DFT results

* low-density amorphous InGaZnO4 (5.24 g/cm³), Ga atom (bonded to 4 O at 1.82 to 1.91 Å), sample 2, generated by quenching, no defect introduced: r2SCAN with semicore states (remark: such values missed their lab check; a learned potential made the glass) C_Q(⁷¹Ga) 17.7 MHz